Simulation summary

compound & space group & system & method & remark & result & lab value \\
\hline
Hf4N4Cl3Br & - & sheet & PBEsol & - & average two-dimensional elastic modulus E$_{2D}$ 148.7 N/m & - \\
TiZrBa$_{2}$O$_{6}$ & P4/mmm, no. 123 & -1.5% uniaxial strain parallel to [110] & PBEsol & - & volume per atom 13.6 Å^3/atom & - \\
AlCd$_{2}$Mn & Fm$\bar{3}$m, no. 225 & - & PBEsol & - & net magnetization 0.88 Bohr magnetons per atom & - \\
ordered Sn$_{1.25}$Si$_{0.75}$C & Pm, no. 6 & - & PET-OMat-S (machine-learned potential) & - & lowest optical-branch frequency at the BZ center (negative for an imaginary mode) 62.27 cm⁻¹ & - \\
NaLi3H4 & Pmmm & +0.75% biaxial strain in the (100) plane & HSE06@PBE & - & computed band gap 4.30 eV & - \\
ordered HgS$_{0.5}$Te$_{0.5}$ & P3m1, no. 156 & - & PBEsol & without LO-TO splitting & highest optical phonon frequency at Γ 240 cm⁻¹ & - \\
3R-MoS$_{2}$ & - & - & PBE0 & - & computed direct band gap 2.999 eV & - \\
MgGeTe3 & Pm & +2.4% biaxial strain in the (001) plane & PBE0 & - & computed direct band gap 1.579 eV & - \\
simple cubic Bi & Pm-3m & - & r2SCAN & - & bulk modulus B$_{0}$ 50 GPa & Bi (R-3m): bulk modulus = 31.5 GPa (298 K, isothermal) \\
Cd2HgS3 & P3m1 & - & PET-MAD-S 1.6 (machine-learned potential) & - & volume per atom 25.6 Å^3/atom & - \\
TaBaO$_{3}$ & Pm$\bar{3}$m, no. 221 & - & r2SCAN & - & volume per atom 13.7 Å^3/atom & - \\
Ti3WGe8 & Amm2 & - & r2SCAN & - & volume per atom 16.2 Å^3/atom & - \\
InS & - & nanosheet & LDA & - & lowest optical-branch frequency at the BZ center (negative for an imaginary mode) 43.70 cm⁻¹ & - \\
Zn$_{2}$MgSe$_{3}$ & Imm2, no. 44 & - & MACE-MPA-0 (machine-learned potential) & - & volume per atom 24.9 Å^3/atom & - \\
InNi$_{2}$Ti & Fm$\bar{3}$m, no. 225 & +1.5% biaxial (001) strain at constant perpendicular cell length & r2SCAN & - & computed band gap 0.00 eV & - \\
Ta2Nb2WGe5 & R-3m & - & PET-OMat-S (machine-learned potential) & - & bulk modulus B$_{0}$ 144 GPa & - \\
Zn$_{2}$Ga$_{2}$InAlO$_{8}$ & Pm, no. 6 & -0.5% uniaxial strain parallel to [100] & PBEsol & doubtful & directionally averaged hole effective mass (harmonic mean) 1.149 m₀ & - \\
Al$_{3}$LuO$_{6}$ & R3, no. 146 & - & SevenNet-0 (machine-learned potential) & - & volume per atom 9.7 Å^3/atom & - \\
Al2In2BiAs2Sb & Pmm2 & -3% uniaxial strain along [010] & LDA & - & volume per atom 28.0 Å^3/atom & - \\
Al$_{3}$P$_{2}$As & P3m1, no. 156 & - & LDA & - & volume per atom 20.8 Å^3/atom & - \\
FeCr$_{3}$WTa & P$\bar{3}$m1, no. 164 & - & PBE & - & E$_{form}$ -0.05 eV per atom & - \\
Zr$_{6}$CN$_{5}$ & P2/m, no. 10 & +1.2% uniaxial strain parallel to [100] & PET-OMat-S (machine-learned potential) & - & E$_{strained}$ − E$_{unstrained}$ 1.764 meV/atom; axial stress under uniaxial loading (tensile positive) 3.811 GPa & - \\
ordered Hf$_{0.75}$Zr$_{0.25}$O$_{2}$ & P$\bar{4}$m2, no. 115 & (110) in-plane biaxial strain of +1.6% & PBE & - & directionally averaged hole effective mass (harmonic mean) 1.228 m₀ & - \\
TiMg$_{2}$SiO$_{6}$ & R3, no. 146 & (10$\bar{1}$0) in-plane biaxial strain of -0.8% & PBE & doubtful & directionally averaged hole effective mass (harmonic mean) 1.683 m₀ & - \\
AlGa$_{2}$N$_{3}$ & P6$_{3}$mc, no. 186 & - & PET-OMAD-S (machine-learned potential) & - & energy relative to the P3m1 ordering with 17% unlike pairs 0.292 meV/atom & - \\
ordered Sn$_{0.25}$Si$_{0.75}$O$_{2}$ & C2/m, no. 12 & - & PBEsol & - & conduction-band effective mass 0.36 m₀ & - \\
CCTO (Ti$_{4}$Cu$_{3}$CaO$_{12}$) & - & +1.5% biaxial (111) strain at constant perpendicular cell length & PET-OMat-S (machine-learned potential) & - & E$_{strained}$ − E$_{unstrained}$ 6.547 meV/atom; mean in-plane normal stress in the tension-positive convention 6.497 GPa & - \\
ordered CdS$_{0.5}$Se$_{0.5}$ & Cm, no. 8 & 56% unlike-species pairs, Cm ordering & WC & - & E$_{form}$ -0.60 eV per atom & - \\
α-NbBiO$_{4}$ & - & - & PBEsol & doubtful: it includes the strain energy of another functional's geometry & E$_{form}$ -2.07 eV per atom & - \\
TaGaCGe & R3m, no. 160 & - & PET-OMAD-S (machine-learned potential) & without LO-TO splitting & highest optical phonon frequency at Γ 635 cm⁻¹ & - \\
FeCoW2O8 & P2 & - & MACE-MPA-0 (machine-learned potential) & - & isotropic shear modulus μ (Hill approximation) 48.41 GPa; isotropic Young's modulus in the Voigt–Reuss–Hill (VRH) scheme 129.7 GPa & - \\
ordered MoS$_{0.75}$Te$_{1.25}$ & Cm, no. 8 & -0.75% uniaxial strain parallel to [100] & r2SCAN+rVV10 & - & volume per atom 22.6 Å^3/atom & - \\